Relaxed structures from a DFT study of interstitial O near the interface of Hf0.5Zr0.5O2/SiO2 on Si(001)

They can include metastable forms and reference structures, such as a clean host or a free molecule. Learned potentials proposed many of the starting structures, and made any amorphous part.

A periodic cell (H4Hf17O131Si122Zr16), relaxed in r2SCAN:
290
Lattice="10.8885 0 0 0 10.8885 0 1.0861 -0.355 38.0228" pbc="T T T"
O 2.869 2.725 0.142
O 8.337 8.104 0.202
Si 4.043 3.856 0.289
Si 9.473 9.268 0.267
Si 1.606 1.729 0.42
Si 2.021 7.048 0.385
Si 4.125 9.383 0.415
Si 7.218 6.965 0.504
Si 7.524 1.797 0.573
Si 9.201 3.574 0.603
Si 0.261 8.15 1.543
Si 2.847 0.048 1.609
Si 8.502 0.019 1.717
Si 5.691 2.784 1.653
Si 3.046 5.462 1.726
Si 5.653 8.194 1.745
Si 8.331 5.379 1.798
Si 0.12 2.763 1.856
Si 4.293 1.374 2.972
Si 9.809 6.79 2.995
Si 1.554 9.528 2.998
Si 7.056 9.569 3.047
Si 1.582 4.153 3.072
Si 4.366 6.8 3.13
Si 9.806 1.29 3.195
Si 6.95 4.099 3.161
Si 5.653 0.024 4.381
Si 2.953 2.733 4.374
Si 8.372 2.701 4.441
Si 0.238 5.486 4.439
Si 2.937 8.185 4.386
Si 8.429 8.161 4.365
Si 5.671 5.464 4.535
Si 0.282 10.833 4.493
Si 1.634 1.367 5.787
Si 7.006 1.355 5.782
Si 4.277 4.075 5.8
Si 9.761 4.085 5.773
Si 1.595 6.839 5.781
Si 7.087 6.832 5.803
Si 4.313 9.538 5.761
Si 9.762 9.489 5.792
Si 8.39 -0.013 7.11
Si 0.243 2.722 7.13
Si 5.664 2.724 7.137
Si 2.936 5.464 7.133
Si 5.692 8.187 7.135
Si 2.982 0.013 7.157
Si 8.422 5.444 7.161
Si 0.234 8.151 7.161
Si 9.748 1.349 8.47
Si 4.343 1.374 8.525
Si 1.591 4.107 8.494
Si 7.033 4.073 8.494
Si 4.327 6.801 8.485
Si 9.776 6.797 8.537
Si 1.603 9.519 8.493
Si 7.059 9.54 8.506
Si 11.093 -0.03 9.823
Si 8.383 2.694 9.846
Si 2.984 2.778 9.843
Si 2.985 8.171 9.85
Si 5.727 0.023 9.868
Si 5.681 5.436 9.853
Si 11.126 5.431 9.89
Si 8.403 8.167 9.876
Si 1.59 1.369 11.078
Si 9.717 4.059 11.202
Si 1.624 6.809 11.212
Si 7.026 6.798 11.215
Si 4.385 9.53 11.19
Si 7.063 1.357 11.289
Si 4.356 4.099 11.272
Si 9.749 9.527 11.26
Si 3.001 0.079 12.402
Si 11.094 2.635 12.454
Si 8.36 5.428 12.572
Si 3.003 5.506 12.603
Si 5.72 8.174 12.61
Si 11.154 8.162 12.572
Si 8.377 -0.043 12.684
Si 5.717 2.731 12.666
Si 1.585 4.017 13.715
Si 1.706 9.599 13.75
Si 4.322 1.307 13.928
Si 9.778 6.773 13.895
Si 9.807 1.309 13.958
Si 4.295 6.923 14.03
Si 7.036 4.116 14.068
Si 7.055 9.469 14.121
Si 2.675 2.502 15.092
Si 10.988 5.157 15.061
Si 0.599 0.171 15.174
Si 8.754 2.956 15.23
Si 3.357 8.793 15.199
Si 5.169 10.402 15.217
Si 5.865 5.791 15.333
Si 8.293 7.82 15.393
O 1.606 1.381 15.615
O 9.906 4.052 15.678
O 7.099 6.773 15.772
H 0.93 5.797 16.105
O 3.112 3.279 16.452
H 5.439 -0.066 16.622
O 8.201 2.23 16.592
O 11.269 10.237 16.58
O 5.068 5.526 16.74
O 2.631 8.722 16.695
O 9.047 8.083 16.836
Si 1.383 9.362 17.529
O 6.638 3.861 17.848
O 10.132 5.84 17.823
Si 2.663 3.352 18.006
Si 9.938 7.432 18.027
Si 7.884 2.852 18.057
O 1.15 3.97 18.146
Si 5.344 4.787 18.147
O 11.378 8.15 18.115
O 9.307 3.47 18.58
O 2.686 1.884 18.657
O 3.917 4.179 18.658
Si 10.577 4.51 18.651
O 1.977 10.247 18.743
O 7.255 1.77 19.057
O 5.865 5.751 19.347
O 9.184 7.607 19.462
Si 2.04 0.743 19.591
O 11.417 1.227 19.955
O 6.335 10.379 20.012
O 10.736 4.917 20.205
O 8.976 0.423 20.333
Si 7.366 0.737 20.285
Si 6.362 5.402 20.851
O 2.885 0.57 20.951
Si 10.255 1.083 21.048
Si 9.429 7.994 20.998
O 7.824 4.763 21.082
O 7.998 8.884 21.239
O 10.575 8.997 21.327
Hf 5.88 9.027 21.369
O 5.325 4.314 21.506
O 6.371 6.879 21.57
O 7.03 1.313 21.748
O 3.253 5.812 21.728
Zr 9.719 4.565 21.822
O 9.989 2.514 21.854
O 4.097 8.309 21.995
O 9.309 6.801 22.11
O 2.923 3.168 22.204
Si 3.916 4.428 22.257
O 1.503 7.669 22.261
O 10.722 0.278 22.387
Si 2.987 7.217 22.466
O 7.565 9.016 22.647
O 5.143 10.491 22.663
Hf 3.195 1.056 22.834
Zr 11.511 9.266 23.132
O 11.293 4.85 23.162
Zr 7.545 6.746 23.415
O 2.462 10.013 23.36
Hf 6.548 0.9 23.63
O 1.537 1.835 23.677
O 4.901 2.049 23.707
O 3.819 4.656 23.912
O 8.845 4.95 23.939
O 6.451 5.096 23.884
Hf 10.388 1.58 23.985
O 8.383 2.047 24.049
O 3.305 7.239 24.134
Hf 1.831 3.839 24.186
O 5.82 7.656 24.203
Zr 4.375 9.246 24.226
O 11.431 7.874 24.736
O 10.611 -0.207 24.82
Zr 10.414 6.055 24.805
O 8.706 7.502 24.888
O 6.218 10.171 24.931
O 3.685 0.354 25.131
Zr 7.502 3.676 25.074
Hf 5.005 5.964 25.07
O 10.98 3.121 25.289
O 1.381 5.499 25.505
O 6.582 1.696 25.632
Zr 4.531 2.251 25.838
O 2.673 3.03 25.926
O 5.574 4.06 25.988
Hf 2.106 7.344 26.082
O 3.665 8.792 26.13
O 6.697 6.281 26.405
O 3.733 6.075 26.598
O 8.6 9.772 26.615
O 9.774 6.011 26.688
Zr 6.794 -0.234 26.832
O 1.437 0.819 26.945
Hf 8.277 7.602 26.884
Hf 10.501 10.471 26.855
O 7.984 3.762 26.984
O 1.228 9.144 26.958
Zr 2.991 10.499 27.006
O 9.915 1.505 27.113
Hf 0.896 2.757 27.193
O 4.707 0.867 27.429
O 6.491 8.798 27.644
Zr 6.478 4.928 27.974
O 1.838 6.875 28.122
O 9.919 7.932 28.15
O 7.281 1.131 28.273
O 10.377 3.936 28.281
O 2.23 3.758 28.389
Hf 8.863 2.52 28.479
O 4.885 3.621 28.475
Zr 3.313 5.485 28.572
O 8.003 6.175 28.645
Hf 9.936 5.87 28.854
O 5.181 6.393 28.946
O 2.74 9.711 28.979
O 10.575 10.355 28.954
Zr 11.673 8.529 29.079
Zr 5.596 1.872 29.292
O 0.877 1.88 29.456
O 7.272 3.471 29.493
Hf 5.752 8.324 29.482
O 5.393 10.461 29.743
O 3.707 1.493 29.972
O 11.051 6.934 30.23
Hf 2.329 2.953 30.289
O 9.226 1.887 30.375
O 2.877 5.085 30.465
O 7.358 8.193 30.477
Hf 3.59 10.357 30.617
Zr 10.86 0.498 30.691
O 9.526 4.678 30.824
O 4.389 8.462 30.987
O 11.76 9.368 31.001
O 5.815 2.516 31.342
Zr 7.896 3.253 31.51
O 1.955 0.86 31.701
O 1.023 3.678 31.742
Si 10.553 4.504 32.048
Si 7.688 8.415 32.042
O 3.47 3.357 32.171
O 7.058 4.968 32.169
Hf 11.141 7.861 32.245
O 9.149 7.86 32.314
O 9.857 0.127 32.412
O 2.374 7.21 32.356
O 7.441 9.968 32.395
Si 4.809 2.597 32.621
Zr 2.489 5.172 32.574
O 11.199 5.81 32.732
O 7.762 1.714 32.75
O 3.2 9.836 32.794
O 6.481 7.615 32.877
Si 8.374 0.255 33.036
O 4.26 1.111 33.006
Si 2.743 0.475 33.093
O 4.716 5.953 33.063
Hf 4.04 7.953 33.053
O 9.738 3.592 33.157
Si 6.363 5.96 33.204
O 5.424 3.327 33.944
O 11.191 8.72 34.031
O 1.919 0.777 34.413
O 2.415 5.212 34.536
O 7.18 5.843 34.611
O 8.217 0.06 34.655
Si 9.969 3.438 34.817
O 3.395 7.633 34.915
O 11.495 2.882 35.155
O 9.252 7.471 35.342
O 8.777 2.507 35.35
O 3.471 2.557 35.423
O 9.63 4.913 35.374
Si 1.945 1.96 35.534
Si 5.098 2.813 35.474
Si 10.746 8.148 35.463
O 6.18 1.585 35.632
Si 8.482 6.063 35.571
Si 2.43 6.473 35.551
Si 7.79 1.248 35.663
O 11.811 6.992 35.849
O 5.433 3.829 36.706
O 10.802 9.243 36.693
O 1.864 1.274 37.002
O 2.873 5.898 37.006
O 7.87 5.995 37.074
O 8.15 0.787 37.16
H 5.86 9.596 37.226
H 10.774 3.643 37.298
O 4.13 7.889 37.964

A periodic cell (H4Hf17O131Si122Zr16, charge -2), relaxed in r2SCAN:
290
Lattice="10.8885 0 0 0 10.8885 0 1.0861 -0.355 38.0228" pbc="T T T"
O 2.871 2.731 0.213
O 8.328 8.121 0.228
Si 9.475 9.274 0.227
Si 4.053 3.856 0.305
Si 2.017 7.052 0.368
Si 4.125 9.394 0.434
Si 1.612 1.725 0.45
Si 7.206 6.98 0.501
Si 7.521 1.792 0.582
Si 9.195 3.577 0.628
Si 0.253 8.155 1.529
Si 2.847 0.05 1.639
Si 8.509 0.017 1.716
Si 5.692 2.783 1.673
Si 3.04 5.469 1.725
Si 8.315 5.388 1.805
Si 5.649 8.2 1.763
Si 0.114 2.762 1.878
Si 4.291 1.378 2.994
Si 9.799 6.8 2.994
Si 1.538 9.524 3.005
Si 1.577 4.161 3.081
Si 4.351 6.805 3.139
Si 7.056 9.578 3.056
Si 9.795 1.289 3.209
Si 6.941 4.106 3.175
Si 5.646 0.024 4.397
Si 2.94 2.738 4.388
Si 0.224 5.492 4.445
Si 2.92 8.185 4.396
Si 8.418 8.164 4.376
Si 8.359 2.703 4.453
Si 5.653 5.466 4.546
Si 0.269 10.829 4.504
Si 1.617 1.367 5.798
Si 6.992 1.361 5.798
Si 4.261 4.079 5.816
Si 9.745 4.089 5.783
Si 1.577 6.841 5.794
Si 7.069 6.834 5.813
Si 4.295 9.538 5.772
Si 9.746 9.492 5.807
Si 8.372 -0.01 7.126
Si 0.222 2.721 7.142
Si 2.916 5.466 7.147
Si 5.669 8.184 7.148
Si 2.96 0.011 7.17
Si 5.643 2.724 7.153
Si 8.4 5.442 7.172
Si 0.214 8.152 7.177
Si 4.319 1.371 8.537
Si 9.724 1.353 8.491
Si 1.568 4.106 8.503
Si 7.007 4.075 8.511
Si 4.301 6.802 8.506
Si 9.753 6.797 8.549
Si 1.577 9.522 8.512
Si 7.035 9.54 8.514
Si 11.062 -0.03 9.847
Si 5.7 0.016 9.879
Si 8.352 2.696 9.869
Si 2.955 2.773 9.851
Si 5.653 5.434 9.876
Si 11.101 5.426 9.899
Si 2.955 8.17 9.871
Si 8.374 8.166 9.886
Si 1.561 1.374 11.096
Si 9.689 4.067 11.218
Si 1.587 6.803 11.229
Si 7 6.803 11.232
Si 4.359 9.529 11.209
Si 7.028 1.348 11.305
Si 4.32 4.088 11.286
Si 9.708 9.523 11.281
Si 2.974 0.081 12.417
Si 11.056 2.637 12.469
Si 8.342 5.446 12.593
Si 2.964 5.493 12.617
Si 5.688 8.168 12.632
Si 11.107 8.151 12.589
Si 8.328 -0.055 12.712
Si 5.677 2.716 12.681
Si 1.53 4.028 13.738
Si 1.674 9.586 13.737
Si 4.278 1.302 13.963
Si 9.77 1.301 13.965
Si 7.014 4.11 14.048
Si 9.731 6.796 13.954
Si 4.27 6.896 14.039
Si 6.998 9.461 14.165
Si 2.612 2.501 15.107
Si 10.936 5.165 15.106
Si 0.555 0.14 15.171
Si 8.704 2.945 15.234
Si 3.284 8.735 15.203
Si 5.842 5.746 15.339
Si 5.091 10.376 15.256
Si 8.236 7.833 15.48
O 1.555 1.356 15.589
O 9.841 4.055 15.67
O 7.051 6.752 15.788
H 0.85 5.794 16.174
O 8.102 2.193 16.541
O 2.993 3.289 16.46
O 2.483 8.552 16.637
O 11.228 10.191 16.554
H 5.368 -0.095 16.658
O 5.056 5.376 16.706
O 8.93 8.137 16.927
Si 1.327 9.308 17.529
O 6.386 3.543 17.922
O 9.988 5.935 17.924
Si 2.497 3.365 18.016
Si 7.78 2.718 18.062
O 0.98 3.976 18.077
Si 5.231 4.652 18.149
Si 9.787 7.523 18.194
O 11.254 8.214 18.212
O 9.13 3.542 18.45
O 2.565 1.898 18.649
O 3.739 4.221 18.645
O 2.107 10.211 18.604
Si 10.422 4.536 18.669
O 7.358 1.468 18.961
O 5.84 5.631 19.272
Si 1.998 0.666 19.537
O 9.014 7.807 19.589
O 11.317 0.944 19.753
O 6.418 10.02 19.933
O 8.976 -0.051 20.246
Si 7.415 0.408 20.192
O 10.667 4.869 20.207
Si 10.125 0.946 20.843
Si 6.288 5.263 20.8
O 2.814 0.517 20.903
O 9.504 2.412 21.028
O 7.705 4.579 21.027
Si 9.186 8.05 21.202
O 5.201 4.21 21.41
Hf 5.863 8.817 21.4
O 6.29 6.713 21.513
O 7.067 1.05 21.623
O 10.366 9.008 21.596
Zr 9.598 4.276 21.753
O 3.093 5.7 21.828
O 4.017 8.169 21.795
O 9.298 6.612 21.987
O 7.817 8.625 21.981
O 2.873 3.068 22.216
O 10.712 0.503 22.301
Si 3.859 4.337 22.263
O 1.44 7.674 22.325
Si 2.921 7.178 22.473
O 5.214 10.35 22.62
Hf 3.214 0.955 22.812
O 11.051 3.482 22.933
Zr 11.5 9.313 23.213
Zr 7.648 6.71 23.309
O 2.551 9.926 23.353
Hf 6.604 0.864 23.539
O 4.941 1.966 23.585
O 1.701 1.59 23.882
O 8.451 2.146 23.881
O 3.922 4.504 23.911
O 9.02 4.991 23.924
O 6.555 5.083 23.902
Hf 10.493 1.684 23.973
O 5.852 7.659 24.001
Hf 1.828 3.72 24.143
O 3.36 7.248 24.118
Zr 4.417 9.221 24.263
O 1.378 5.582 24.614
O 10.627 -0.19 24.787
O 8.645 7.619 24.808
O 11.372 7.999 24.808
O 6.311 10.171 24.854
Hf 5.025 5.951 25.024
Zr 10.372 6.19 25.046
O 3.814 0.314 25.125
Zr 7.616 3.695 25.066
O 11.049 3.139 25.425
O 6.657 1.724 25.518
Zr 4.559 2.319 25.698
O 2.707 3.05 25.933
O 5.641 4.064 25.97
Hf 2.107 7.281 26.09
O 3.725 8.775 26.151
O 6.493 6.425 26.439
O 3.609 5.9 26.488
O 8.526 9.904 26.531
O 9.134 5.916 26.554
Zr 6.757 -0.101 26.769
Hf 8.12 7.755 26.82
Hf 10.486 10.395 26.806
O 1.448 0.799 26.904
O 1.308 9.167 26.938
O 7.945 3.684 27.019
O 11.532 6.177 26.956
Zr 3.024 10.524 26.97
O 9.932 1.451 27.146
Hf 0.956 2.728 27.256
O 4.726 1.03 27.385
O 6.432 8.922 27.618
O 9.909 8.09 27.831
Zr 6.566 5.014 27.981
O 7.272 1.168 28.272
O 10.358 3.93 28.261
O 2.259 3.821 28.407
O 2.466 7.328 28.36
Hf 8.893 2.498 28.475
Hf 10.032 5.94 28.465
O 4.948 3.771 28.557
Zr 3.404 5.585 28.584
O 8.025 6.273 28.669
O 10.617 10.364 28.934
O 5.244 6.459 28.965
Zr 0.889 8.562 28.994
O 2.699 9.968 28.992
Zr 5.614 1.972 29.259
Hf 5.724 8.412 29.449
O 0.908 1.913 29.458
O 7.311 3.469 29.527
O 5.375 10.534 29.718
O 3.745 1.593 30.01
O 11.014 6.965 30.02
Hf 2.355 3.021 30.276
O 9.237 1.812 30.374
O 7.337 8.329 30.445
O 2.858 5.129 30.478
Zr 10.883 0.494 30.646
Hf 3.599 10.456 30.619
O 9.528 4.548 30.926
O 4.385 8.542 30.994
O 0.92 9.348 30.959
O 5.867 2.481 31.376
Zr 7.937 3.251 31.497
O 1.978 0.866 31.719
O 1.081 3.651 31.809
Si 7.691 8.455 32.006
Si 10.592 4.453 32.095
Hf 11.128 7.845 32.132
O 3.536 3.412 32.169
O 7.055 4.948 32.195
O 9.146 7.863 32.248
O 2.377 7.239 32.339
O 9.913 0.089 32.412
Zr 2.52 5.197 32.544
O 7.468 9.987 32.459
Si 4.844 2.614 32.621
O 11.225 5.822 32.669
O 7.854 1.739 32.815
O 6.5 7.624 32.839
O 3.212 9.866 32.864
Si 8.446 0.265 33.047
Hf 4.034 7.99 33.01
Si 2.746 0.501 33.114
O 4.256 1.155 33.059
O 4.722 5.983 33.071
Si 6.37 5.979 33.184
O 9.842 3.584 33.282
O 5.445 3.334 33.971
O 11.186 8.67 33.968
O 1.913 0.822 34.435
O 2.408 5.218 34.535
O 7.179 5.871 34.613
O 8.308 0.072 34.685
Si 10.014 3.458 34.908
O 3.403 7.652 34.915
O 11.535 2.917 35.299
O 9.251 7.48 35.35
Si 10.756 8.14 35.409
O 3.508 2.547 35.499
O 8.831 2.521 35.469
Si 5.134 2.805 35.48
O 9.629 4.929 35.468
Si 2.44 6.489 35.52
Si 1.976 1.969 35.576
Si 8.472 6.079 35.571
Si 7.838 1.249 35.674
O 6.225 1.586 35.653
O 11.823 7.01 35.864
O 5.461 3.811 36.738
O 10.794 9.242 36.661
O 1.896 1.243 37.038
O 2.882 5.913 36.995
O 7.835 6.037 37.08
O 8.144 0.762 37.19
H 10.798 3.671 37.349
H 5.863 9.616 37.254
O 4.13 7.904 37.993

A periodic cell (H4Hf17O131Si122Zr16, charge -2), relaxed in r2SCAN:
290
Lattice="10.8885 0 0 0 10.8885 0 1.0861 -0.355 38.0228" pbc="T T T"
O 2.91 2.736 0.187
O 8.371 8.116 0.239
Si 4.08 3.874 0.287
Si 9.51 9.277 0.26
Si 1.641 1.743 0.431
Si 2.054 7.056 0.364
Si 4.166 9.393 0.426
Si 7.248 6.975 0.508
Si 7.558 1.808 0.565
Si 9.243 3.588 0.612
Si 0.303 8.163 1.541
Si 2.889 0.061 1.621
Si 8.544 0.034 1.716
Si 5.734 2.804 1.658
Si 3.082 5.479 1.726
Si 8.37 5.393 1.807
Si 5.694 8.207 1.763
Si 0.159 2.776 1.874
Si 4.341 1.389 2.982
Si 9.853 6.805 3.003
Si 1.597 9.536 3.005
Si 1.628 4.168 3.084
Si 4.404 6.811 3.139
Si 7.104 9.585 3.059
Si 9.845 1.3 3.205
Si 6.994 4.111 3.172
Si 5.702 0.041 4.395
Si 3.002 2.749 4.389
Si 2.982 8.2 4.398
Si 8.478 8.177 4.382
Si 8.418 2.714 4.455
Si 0.286 5.503 4.454
Si 5.716 5.478 4.546
Si 0.329 10.845 4.501
Si 1.683 1.377 5.801
Si 7.058 1.37 5.801
Si 4.329 4.089 5.819
Si 9.81 4.097 5.789
Si 7.134 6.843 5.82
Si 1.647 6.853 5.798
Si 9.817 9.505 5.812
Si 4.363 9.551 5.776
Si 8.447 0.008 7.132
Si 0.295 2.734 7.149
Si 3.033 0.025 7.175
Si 5.719 2.74 7.159
Si 2.994 5.484 7.154
Si 8.475 5.455 7.18
Si 0.292 8.167 7.183
Si 5.743 8.202 7.155
Si 4.4 1.384 8.542
Si 9.804 1.367 8.505
Si 1.648 4.121 8.507
Si 7.088 4.086 8.523
Si 4.383 6.818 8.519
Si 1.663 9.531 8.524
Si 7.12 9.553 8.522
Si 9.836 6.809 8.554
Si 5.79 0.034 9.886
Si 11.151 -0.02 9.855
Si 8.439 2.716 9.889
Si 3.044 2.796 9.853
Si 0.3 5.443 9.909
Si 5.748 5.458 9.888
Si 3.045 8.187 9.895
Si 8.467 8.181 9.893
Si 1.653 1.393 11.092
Si 9.778 4.095 11.239
Si 4.469 9.544 11.228
Si 7.12 1.357 11.322
Si 4.413 4.113 11.29
Si 1.675 6.814 11.25
Si 7.106 6.82 11.251
Si 9.808 9.527 11.294
Si 3.081 0.112 12.408
Si 11.15 2.654 12.467
Si 3.068 5.514 12.635
Si 8.451 5.483 12.637
Si 11.198 8.154 12.624
Si 8.432 -0.055 12.723
Si 5.779 2.752 12.684
Si 5.818 8.19 12.662
Si 1.63 4.035 13.736
Si 1.793 9.602 13.718
Si 4.385 1.338 13.956
Si 9.868 1.311 13.958
Si 9.841 6.813 14.045
Si 7.117 4.134 14.07
Si 4.394 6.915 14.054
Si 7.154 9.459 14.22
Si 0.656 0.14 15.143
Si 2.704 2.507 15.108
Si 11.049 5.142 15.139
Si 8.796 2.938 15.244
Si 3.46 8.81 15.159
Si 5.247 10.431 15.227
Si 5.942 5.758 15.381
O 1.658 1.347 15.582
Si 8.363 7.822 15.64
O 9.953 4.024 15.678
O 7.143 6.759 15.873
H 0.986 5.733 16.21
O 8.171 2.185 16.537
O 3.048 3.307 16.463
O 11.316 10.16 16.507
H 5.465 -0.053 16.644
O 2.753 8.748 16.643
O 5.112 5.349 16.71
O 9.021 8.066 17.134
Si 1.456 9.306 17.463
O 6.519 3.593 17.937
O 10.079 5.817 17.909
O 0.651 8.001 17.929
Si 2.577 3.326 18.027
Si 7.862 2.692 18.071
O 1.081 3.956 18.16
Si 5.316 4.644 18.164
Si 10.075 7.396 18.229
O 9.245 3.445 18.47
O 2.557 1.824 18.575
O 3.852 4.122 18.67
Si 10.502 4.459 18.732
O 1.973 10.181 18.697
O 7.373 1.44 18.929
O 5.862 5.682 19.259
Si 1.908 0.695 19.54
O 11.249 1.057 19.805
O 9.824 7.642 19.815
O 6.388 10.015 19.815
Si 7.378 0.39 20.172
O 8.937 -0.06 20.294
O 10.686 4.869 20.261
Si 6.319 5.426 20.811
O 2.749 0.574 20.88
Si 10.026 1.009 20.88
O 9.314 2.43 21.043
O 7.72 4.736 21.06
Hf 5.59 8.995 21.294
O 6.309 6.987 21.362
Si 10.242 7.596 21.394
O 5.152 4.504 21.491
O 6.857 0.991 21.572
O 2.86 5.774 21.595
O 3.716 8.236 21.642
O 1.015 7.682 21.737
Zr 9.64 4.297 21.875
O 2.851 3.148 22.158
Si 3.707 4.51 22.175
O 9.328 6.524 22.247
Si 2.559 7.24 22.21
O 9.803 8.926 22.158
O 10.599 0.451 22.322
O 7.05 9.153 22.595
O 4.805 10.461 22.61
O 10.997 3.052 22.749
Hf 3.108 1.062 22.772
O 11.395 5.316 23.183
Zr 7.389 7.24 23.227
O 2.283 9.972 23.254
Zr 11.234 9.522 23.394
Hf 6.477 0.645 23.499
O 4.883 1.953 23.643
O 3.692 4.753 23.814
O 1.662 1.666 23.922
O 8.275 1.882 23.863
O 6.626 5.303 23.868
O 2.794 7.378 23.858
Hf 10.324 1.711 23.986
O 9.004 4.492 24.039
Hf 1.605 3.825 24.067
O 5.45 7.601 24.051
Zr 4.073 9.202 24.148
Zr 10.24 6.048 24.683
O 11.236 7.932 24.719
O 10.562 -0.16 24.876
Zr 7.439 3.581 24.921
O 8.511 7.475 24.857
O 6.013 10.067 24.934
Hf 4.999 5.863 24.995
O 3.582 0.264 25.134
O 10.972 3.103 25.374
O 6.547 1.582 25.542
O 1.175 5.488 25.569
Zr 4.435 2.19 25.699
O 2.66 3.074 25.926
O 5.524 3.999 25.854
Hf 1.927 7.29 25.997
O 3.494 8.716 26.063
O 6.552 6.333 26.449
O 3.629 6.063 26.485
O 8.525 9.765 26.562
Zr 6.695 -0.214 26.736
O 9.649 6.08 26.685
O 7.892 3.725 26.897
Hf 8.185 7.602 26.869
Hf 10.406 10.461 26.902
O 1.398 0.801 27.017
O 1.124 9.137 26.961
Zr 2.932 10.456 26.969
O 9.873 1.497 27.117
Hf 0.915 2.759 27.176
O 4.651 0.863 27.392
O 6.425 8.825 27.657
Zr 6.444 4.92 27.907
O 1.749 6.867 28.103
O 7.215 1.136 28.238
O 9.843 7.983 28.17
O 10.326 3.949 28.265
Hf 8.8 2.545 28.402
O 4.854 3.647 28.446
O 2.2 3.785 28.404
Zr 3.268 5.526 28.481
O 7.944 6.15 28.657
Hf 9.892 5.894 28.781
O 5.103 6.423 28.917
O 2.716 9.66 28.966
O 10.525 10.374 28.987
Zr 11.63 8.53 29.059
Zr 5.545 1.873 29.223
O 0.86 1.91 29.506
O 7.228 3.479 29.468
Hf 5.707 8.332 29.46
O 5.329 10.465 29.75
O 3.666 1.498 29.97
O 10.994 6.953 30.233
O 9.174 1.893 30.337
Hf 2.33 2.992 30.274
O 2.86 5.131 30.443
O 7.317 8.211 30.476
Hf 3.527 10.357 30.595
Zr 10.825 0.538 30.68
O 9.499 4.661 30.855
O 4.361 8.474 31.009
O 11.767 9.387 30.997
O 5.799 2.513 31.327
Zr 7.871 3.258 31.445
O 1.946 0.868 31.734
O 1.027 3.706 31.749
Si 7.666 8.454 32.026
Si 10.545 4.512 32.057
O 3.477 3.395 32.167
O 7.059 4.977 32.182
Hf 11.121 7.876 32.202
O 9.131 7.917 32.321
O 9.846 0.165 32.432
O 2.356 7.245 32.369
O 7.42 10.008 32.391
Zr 2.48 5.207 32.518
Si 4.809 2.622 32.608
O 11.181 5.832 32.73
O 7.756 1.761 32.771
O 3.217 9.864 32.83
O 6.484 7.643 32.892
Si 8.358 0.294 33.025
Hf 4.039 7.979 33.031
Si 2.749 0.499 33.106
O 4.252 1.161 33.065
O 4.722 5.979 33.068
O 9.779 3.595 33.199
Si 6.367 5.985 33.196
O 5.425 3.353 33.946
O 11.199 8.72 34.026
O 1.934 0.798 34.445
O 2.416 5.226 34.516
O 7.187 5.868 34.62
O 8.206 0.082 34.656
Si 9.99 3.455 34.834
O 3.406 7.655 34.929
O 11.512 2.902 35.219
O 8.809 2.52 35.398
O 9.635 4.922 35.416
O 9.266 7.483 35.373
Si 10.769 8.149 35.449
O 3.486 2.586 35.476
Si 5.111 2.842 35.464
Si 2.445 6.482 35.523
Si 1.965 1.979 35.552
Si 8.489 6.077 35.57
Si 7.803 1.27 35.662
O 6.196 1.621 35.661
O 11.829 7.002 35.875
O 5.451 3.854 36.715
O 10.822 9.249 36.694
O 1.894 1.287 37.03
O 2.9 5.911 36.996
O 7.879 6.018 37.089
O 8.159 0.793 37.169
H 5.909 9.607 37.244
H 10.836 3.678 37.325
O 4.175 7.898 37.983
